First-principles data

[r²SCAN] Li3Pb2PaS6 (No. 12): mh* (7° from a) = 0.29 m0, effective mass of holes in the b direction = 0.58 m0, hole effective mass mh* at 7° from the (001) normal = 1.4 m0
[r2SCAN+rVV10] CsRb2Np3S8 (No. 160): in-plane (ab) hole effective mass = 13 m0, effective mass of holes in the c direction = 23 m0
[r2SCAN+rVV10] cinnabar-type mercury(II) oxide: in-plane (ab) hole effective mass = 2.1 m0, effective mass of holes in the c direction = 1.5 m0
[r2SCAN+rVV10] RbNaZrCl6 (No. 163): in-plane (ab) hole effective mass = 26 m0, effective mass of holes in the c direction = 24 m0
[r2SCAN+U] Na2NiZr(P2O7)2 (No. 1): effective mass of holes at 6° to the b-axis = 7.8 m0, hole effective mass along a direction 27° from [101] = 49 m0
[r²SCAN] SrNdH5 (No. 109): in-plane (ab) hole effective mass = 0.34 m0, effective mass of holes in the c direction = 0.26 m0
[r²SCAN] CsRbAuF6 (No. 8): effective mass of holes in the b direction = 42 m0
[r2SCAN+rVV10] C15H12Cl2N2 (No. 2): hole effective mass at 27 degrees from the direction perpendicular to the bc plane = 3.9 m0, hole effective mass along a direction 2° from [101] = 6.6 m0, mh* (2° from b*) = 49 m0